{"formula": "HfO2 (polar orthorhombic, No. 29) doped with Si and Ti on 3.12% and 3.12% of the cation sites respectively", "case": "cell relaxed to zero stress, single Hf30SiTiO64 SQS, all units switched together through Pbcm, oxygen penetrating the cation planes", "xc": "LDA", "remark": "the same calculation in r2SCAN+rVV10 missed its lab check; real films switch at far lower fields", "forward intrinsic coercive field (maximum-slope estimate from the switching path) [MV/cm]": 20.4, "intrinsic Ec from the steepest slope of the path (backward) [MV/cm]": 23.2}
{"formula": "polar orthorhombic HfO2 (space group 29) with cation-site Be at 3.12% and compensating O vacancies on 1.56% of the O sublattice", "case": "uniform cation-plane-crossing switching path through Pbcm (oxygen crosses), (001) film, ε_biax = -2%, one quasirandom Hf31BeO63 cell", "xc": "r2SCAN+rVV10", "remark": "this method missed its lab check; real films switch at far lower fields", "forward intrinsic coercive field (maximum-slope estimate from the switching path) [MV/cm]": 21.3, "intrinsic Ec from the steepest slope of the path (backward) [MV/cm]": 19.0}
{"formula": "polar orthorhombic Hf0.5Zr0.5O2 (space group 29) with cation-site Ga at 12.5% and compensating O vacancies on 3.12% of the O sublattice", "case": "uniform cation-plane-crossing switching path through Pbcm (oxygen crosses), (001) film, ε_biax = -2%, one quasirandom Hf14Zr14Ga4O62 cell", "xc": "r2SCAN+rVV10", "remark": "this method missed its lab check; includes an atom's hop to another site; real films switch at far lower fields", "forward intrinsic coercive field (maximum-slope estimate from the switching path) [MV/cm]": 13.8, "intrinsic Ec from the steepest slope of the path (backward) [MV/cm]": 11.3}
{"formula": "polar orthorhombic HfO2 (space group 29) with cation-site Y at 6.25% and compensating O vacancies on 1.56% of the O sublattice", "case": "(111) film, -3% biaxial strain, Hf30Y2O63 SQS cell, homogeneous polarization switching with polar and spacer layers interchanged", "xc": "PBEsol", "remark": "the same calculation in r2SCAN+rVV10 missed its lab check; real films switch at far lower fields", "forward intrinsic coercive field (maximum-slope estimate from the switching path) [MV/cm]": 8.9, "intrinsic Ec from the steepest slope of the path (backward) [MV/cm]": 7.8}
{"formula": "wurtzite GaN with Be on 12.5% of the cation sites and Si on 12.5% of the cation sites", "case": "stress-free, one quasi-random Ga36Be6Si6N48 cell, uniform polarization reversal through the layered hexagonal structure", "xc": "PBEsol", "remark": "the same calculation in r2SCAN+rVV10 missed its lab check; real films switch at far lower fields", "forward intrinsic coercive field (maximum-slope estimate from the switching path) [MV/cm]": 36.7, "intrinsic Ec from the steepest slope of the path (backward) [MV/cm]": 36.9}
{"formula": "polar orthorhombic HfO2 (space group 29) with cation-site Lu at 6.25% and compensating O vacancies on 1.56% of the O sublattice", "case": "(001) film, -2% biaxial strain, Hf30Lu2O63 SQS cell, homogeneous polarization switching with polar and spacer layers interchanged", "xc": "r2SCAN+rVV10", "remark": "this method missed its lab check; real films switch at far lower fields", "forward intrinsic coercive field (maximum-slope estimate from the switching path) [MV/cm]": 15.2, "intrinsic Ec from the steepest slope of the path (backward) [MV/cm]": 13.3}
{"formula": "wurtzite Zn0.67Mg0.33O:La with 4.17% cation-site substitution and 2.08% of cation sites vacant for charge compensation", "case": "fully relaxed, one Zn29Mg16La2O48 SQS, uniform switching through the layered hexagonal (P6_3/mmc) structure", "xc": "r²SCAN", "remark": "the same calculation in r2SCAN+rVV10 missed its lab check; real films switch at far lower fields", "forward intrinsic coercive field (maximum-slope estimate from the switching path) [MV/cm]": 10.6, "intrinsic Ec from the steepest slope of the path (backward) [MV/cm]": 10.6}
{"formula": "polar orthorhombic Hf0.5Zr0.5O2 (space group 29) with cation-site Lu at 6.25% and compensating O vacancies on 1.56% of the O sublattice", "case": "uniform cation-plane-crossing switching path through Pbcm (oxygen crosses), (001) film, ε_biax = 0%, one quasirandom Hf15Zr15Lu2O63 cell", "xc": "r²SCAN", "remark": "the same calculation in r2SCAN+rVV10 missed its lab check; real films switch at far lower fields", "forward intrinsic coercive field (maximum-slope estimate from the switching path) [MV/cm]": 18.1, "intrinsic Ec from the steepest slope of the path (backward) [MV/cm]": 17.8}
{"formula": "polar orthorhombic HfO2 (space group 29) with cation-site Nd at 6.25% and compensating O vacancies on 1.56% of the O sublattice", "case": "(001) film, -2% biaxial strain, Hf30Nd2O63 SQS cell, homogeneous polarization switching with polar and spacer layers interchanged", "xc": "r²SCAN", "remark": "the same calculation in r2SCAN+rVV10 missed its lab check; real films switch at far lower fields", "forward intrinsic coercive field (maximum-slope estimate from the switching path) [MV/cm]": 15.6, "intrinsic Ec from the steepest slope of the path (backward) [MV/cm]": 7.3}
{"formula": "La,Ce-codoped polar orthorhombic (Pca2_1) Hf0.5Zr0.5O2 with La on 6.25% and Ce on 3.12% of the cation sites and compensating vacancies on 1.56% of the O sites", "case": "stress-free, single Zr15Hf14La2CeO63 special quasirandom structure, collective polarization reversal through the nonpolar tetragonal intermediate", "xc": "r²SCAN", "remark": "the same calculation in r2SCAN+rVV10 missed its lab check; the tetragonal structure is distorted; real films switch at far lower fields", "forward intrinsic coercive field (maximum-slope estimate from the switching path) [MV/cm]": 16.0, "intrinsic Ec from the steepest slope of the path (backward) [MV/cm]": 9.5}
{"formula": "polar orthorhombic (Pca21) Hf0.5Zr0.5O2 with Ca on 6.25% of the cation sites and compensating vacancies on 3.12% of the O sites", "case": "(111) film at 0% biaxial strain, one quasi-random Hf15Zr15Ca2O62 cell, uniform polarization reversal with the polar and spacer layers swapping roles", "xc": "r²SCAN", "remark": "the same calculation in r2SCAN+rVV10 missed its lab check; real films switch at far lower fields", "forward intrinsic coercive field (maximum-slope estimate from the switching path) [MV/cm]": 8.3, "intrinsic Ec from the steepest slope of the path (backward) [MV/cm]": 3.9}
{"formula": "wurtzite-type GaN with zinc substituted on 8.33% and hafnium on 8.33% of the cation sites", "case": "(0001) epitaxial film, biaxial strain of +2%, alloy modelled by one Ga40Zn4Hf4N48 SQS, spatially uniform P reversal passing through hexagonal BN-like layers", "xc": "r2SCAN+rVV10", "remark": "this method missed its lab check; real films switch at far lower fields", "forward intrinsic coercive field (maximum-slope estimate from the switching path) [MV/cm]": 29.9, "intrinsic Ec from the steepest slope of the path (backward) [MV/cm]": 30.0}
{"formula": "polar Pca2₁ phase of ZrO2 with 3.12 cat.% V and N on 1.56% of anion sites", "case": "cell relaxed to zero stress, single Zr31VO63N SQS, all units switched together through Pbcm, oxygen penetrating the cation planes", "xc": "LDA", "remark": "the same calculation in r2SCAN+rVV10 missed its lab check; real films switch at far lower fields", "forward intrinsic coercive field (maximum-slope estimate from the switching path) [MV/cm]": 13.8, "intrinsic Ec from the steepest slope of the path (backward) [MV/cm]": 14.0}
{"formula": "HfO2 (polar orthorhombic, No. 29) doped with La and Nb on 6.25% and 6.25% of the cation sites respectively", "case": "uniform cation-plane-crossing switching path through Pbcm (oxygen crosses), (001) film, ε_biax = +2%, one quasirandom Hf28La2Nb2O64 cell", "xc": "LDA", "remark": "the same calculation in r2SCAN+rVV10 missed its lab check; real films switch at far lower fields", "forward intrinsic coercive field (maximum-slope estimate from the switching path) [MV/cm]": 16.3, "intrinsic Ec from the steepest slope of the path (backward) [MV/cm]": 16.3}
{"formula": "polar orthorhombic (Pca21) Hf0.75Zr0.25O2 with Ca on 6.25% of the cation sites and compensating vacancies on 3.12% of the O sites", "case": "stress-free, one quasi-random Hf23Zr7Ca2O62 cell, uniform polarization reversal with oxygen crossing the cation planes, through Pbcm", "xc": "r²SCAN", "remark": "the same calculation in r2SCAN+rVV10 missed its lab check; real films switch at far lower fields", "forward intrinsic coercive field (maximum-slope estimate from the switching path) [MV/cm]": 19.4, "intrinsic Ec from the steepest slope of the path (backward) [MV/cm]": 19.3}
{"formula": "ZrO2 (polar orthorhombic, No. 29) doped with Al and W on 6.25% and 3.12% of the cation sites respectively", "case": "cell relaxed to zero stress, single Zr29Al2WO64 SQS, all units switched together through Pbcm, oxygen penetrating the cation planes", "xc": "PBEsol", "remark": "the same calculation in r2SCAN+rVV10 missed its lab check; real films switch at far lower fields", "forward intrinsic coercive field (maximum-slope estimate from the switching path) [MV/cm]": 13.0, "intrinsic Ec from the steepest slope of the path (backward) [MV/cm]": 14.0}
{"formula": "polar orthorhombic Hf0.5Zr0.5O2 (space group 29) with cation-site Er at 6.25% and compensating O vacancies on 1.56% of the O sublattice", "case": "(001) layer under equibiaxial strain of 0%, one Hf15Zr15Er2O63 special quasi-random cell, domain-wall-free polarization reversal through the tetragonal phase", "xc": "LDA", "remark": "the same calculation in r2SCAN+rVV10 missed its lab check; real films switch at far lower fields", "forward intrinsic coercive field (maximum-slope estimate from the switching path) [MV/cm]": 9.9, "intrinsic Ec from the steepest slope of the path (backward) [MV/cm]": 7.8}
{"formula": "wurtzite-type AlN with magnesium substituted on 8.33% and titanium on 8.33% of the cation sites", "case": "(0001) epitaxial film, biaxial strain of +3%, alloy modelled by one Al40Mg4Ti4N48 SQS, spatially uniform P reversal passing through hexagonal BN-like layers", "xc": "PBEsol", "remark": "the same calculation in r2SCAN+rVV10 missed its lab check; real films switch at far lower fields", "forward intrinsic coercive field (maximum-slope estimate from the switching path) [MV/cm]": 12.5, "intrinsic Ec from the steepest slope of the path (backward) [MV/cm]": 11.6}
{"formula": "La,Sc-codoped polar orthorhombic (Pca2_1) ZrO2 with La on 3.12% and Sc on 3.12% of the cation sites and compensating vacancies on 1.56% of the O sites", "case": "zero stress, single Zr30LaScO63 SQS cell, homogeneous polarization switching with polar and spacer layers interchanged", "xc": "PBEsol", "remark": "the same calculation in r2SCAN+rVV10 missed its lab check; real films switch at far lower fields", "forward intrinsic coercive field (maximum-slope estimate from the switching path) [MV/cm]": 7.9, "intrinsic Ec from the steepest slope of the path (backward) [MV/cm]": 6.9}
{"formula": "ZrO2 (polar orthorhombic, No. 29) doped with Zn and Mo on 6.25% and 6.25% of the cation sites respectively", "case": "stress-free, single Zr28Zn2Mo2O64 special quasirandom structure, collective polarization reversal through the nonpolar tetragonal intermediate", "xc": "LDA", "remark": "the same calculation in r2SCAN+rVV10 missed its lab check; probably an upper bound; the tetragonal structure is distorted; real films switch at far lower fields", "forward intrinsic coercive field (maximum-slope estimate from the switching path) [MV/cm]": 6.6, "intrinsic Ec from the steepest slope of the path (backward) [MV/cm]": 7.5}
{"formula": "wurtzite AlN containing 8.33 at.% yttrium relative to total cations", "case": "(0001) epitaxial film, biaxial strain of -2%, alloy modelled by one Al44Y4N48 SQS, spatially uniform P reversal passing through hexagonal BN-like layers", "xc": "r2SCAN+rVV10", "remark": "this method missed its lab check; real films switch at far lower fields", "forward intrinsic coercive field (maximum-slope estimate from the switching path) [MV/cm]": 45.1, "intrinsic Ec from the steepest slope of the path (backward) [MV/cm]": 45.1}
{"formula": "polar orthorhombic ZrO2 (space group Pca2₁)", "case": "0% biaxially strained (101) film, homogeneous polarization reversal, O ions traversing the metal planes, Pbcm path", "xc": "PBEsol", "remark": "the same calculation in r2SCAN+rVV10 missed its lab check; real films switch at far lower fields", "forward intrinsic coercive field (maximum-slope estimate from the switching path) [MV/cm]": 14.8, "intrinsic Ec from the steepest slope of the path (backward) [MV/cm]": 14.8}
{"formula": "polar orthorhombic HfO2 (space group 29) with cation-site Sc at 6.25% and compensating O vacancies on 1.56% of the O sublattice", "case": "(111) film, -3% biaxial strain, Hf30Sc2O63 SQS cell, homogeneous polarization switching with polar and spacer layers interchanged", "xc": "r²SCAN", "remark": "the same calculation in r2SCAN+rVV10 missed its lab check; real films switch at far lower fields", "forward intrinsic coercive field (maximum-slope estimate from the switching path) [MV/cm]": 13.5, "intrinsic Ec from the steepest slope of the path (backward) [MV/cm]": 9.8}
{"formula": "polar orthorhombic (Pca21) HfO2 with Ce on 12.5% of the cation sites", "case": "uniform cation-plane-crossing switching path through Pbcm (oxygen crosses), (001) film, ε_biax = +2%, one quasirandom Hf28Ce4O64 cell", "xc": "PBEsol", "remark": "the same calculation in r2SCAN+rVV10 missed its lab check; real films switch at far lower fields", "forward intrinsic coercive field (maximum-slope estimate from the switching path) [MV/cm]": 15.8, "intrinsic Ec from the steepest slope of the path (backward) [MV/cm]": 15.7}
{"formula": "wurtzite-type AlN with beryllium substituted on 16.7% and zirconium on 16.7% of the cation sites", "case": "fully relaxed, one Al32Be8Zr8N48 SQS, uniform switching through the layered hexagonal (P6_3/mmc) structure", "xc": "r2SCAN+rVV10", "remark": "this method missed its lab check; real films switch at far lower fields", "forward intrinsic coercive field (maximum-slope estimate from the switching path) [MV/cm]": 19.2, "intrinsic Ec from the steepest slope of the path (backward) [MV/cm]": 18.8}
{"formula": "polar orthorhombic (Pca21) HfO2 with Y on 9.38% of the cation sites and V on 9.38% of the cation sites", "case": "stress-free, one quasi-random Hf26Y3V3O64 cell, uniform polarization reversal with the polar and spacer layers swapping roles", "xc": "r²SCAN", "remark": "the same calculation in r2SCAN+rVV10 missed its lab check; another path to the same state is lower; real films switch at far lower fields", "forward intrinsic coercive field (maximum-slope estimate from the switching path) [MV/cm]": 9.8, "intrinsic Ec from the steepest slope of the path (backward) [MV/cm]": 6.0}
{"formula": "polar orthorhombic (Pca21) Hf0.5Zr0.5O2 with Y on 3.12% of the cation sites and P on 3.12% of the cation sites", "case": "stress-free, one quasi-random Hf15Zr15YPO64 cell, uniform polarization reversal with oxygen crossing the cation planes, through Pbcm", "xc": "r2SCAN+rVV10", "remark": "this method missed its lab check; real films switch at far lower fields", "forward intrinsic coercive field (maximum-slope estimate from the switching path) [MV/cm]": 34.6, "intrinsic Ec from the steepest slope of the path (backward) [MV/cm]": 37.5}
{"formula": "polar orthorhombic (Pca21) ZrO2 with N on 3.12% of the anion sites and compensating vacancies on 1.56% of the O sites", "case": "(111) film at +2% biaxial strain, Zr32O61N2 cell, uniform polarization reversal through the tetragonal structure", "xc": "r2SCAN+rVV10", "remark": "this method missed its lab check; probably an upper bound; the tetragonal structure is distorted; real films switch at far lower fields", "forward intrinsic coercive field (maximum-slope estimate from the switching path) [MV/cm]": 6.7, "intrinsic Ec from the steepest slope of the path (backward) [MV/cm]": 4.4}
{"formula": "polar orthorhombic Hf0.75Zr0.25O2 (space group 29) with cation-site Ca at 3.12% and compensating O vacancies on 1.56% of the O sublattice", "case": "stress-free, single Hf23Zr8CaO63 special quasirandom structure, collective polarization reversal through the nonpolar tetragonal intermediate", "xc": "r2SCAN+rVV10", "remark": "this method missed its lab check; real films switch at far lower fields", "forward intrinsic coercive field (maximum-slope estimate from the switching path) [MV/cm]": 12.7, "intrinsic Ec from the steepest slope of the path (backward) [MV/cm]": 11.2}
{"formula": "polar orthorhombic (Pca21) HfO2 with Er on 6.25% of the cation sites and compensating vacancies on 1.56% of the O sites", "case": "(111) film at +2% biaxial strain, one quasi-random Hf30Er2O63 cell, uniform polarization reversal with the polar and spacer layers swapping roles", "xc": "PBEsol", "remark": "the same calculation in r2SCAN+rVV10 missed its lab check; another path to the same state is lower; real films switch at far lower fields", "forward intrinsic coercive field (maximum-slope estimate from the switching path) [MV/cm]": 15.9, "intrinsic Ec from the steepest slope of the path (backward) [MV/cm]": 13.2}
{"formula": "polar orthorhombic (Pca21) Hf0.25Zr0.75O2 with Si on 6.25% of the cation sites", "case": "stress-free, one quasi-random Zr23Hf7Si2O64 cell, uniform polarization reversal with oxygen crossing the cation planes, through Pbcm", "xc": "r²SCAN", "remark": "the same calculation in r2SCAN+rVV10 missed its lab check; a more distorted form of the stress-free polar phase is lower; real films switch at far lower fields", "forward intrinsic coercive field (maximum-slope estimate from the switching path) [MV/cm]": 18.7, "intrinsic Ec from the steepest slope of the path (backward) [MV/cm]": 18.2}
{"formula": "ZrO2 (polar orthorhombic, No. 29) doped with Sr and Nb on 6.25% and 12.5% of the cation sites respectively", "case": "zero stress, single Zr26Nb4Sr2O64 SQS cell, homogeneous polarization switching with polar and spacer layers interchanged", "xc": "PBEsol", "remark": "the same calculation in r2SCAN+rVV10 missed its lab check; real films switch at far lower fields", "forward intrinsic coercive field (maximum-slope estimate from the switching path) [MV/cm]": 6.3, "intrinsic Ec from the steepest slope of the path (backward) [MV/cm]": 7.8}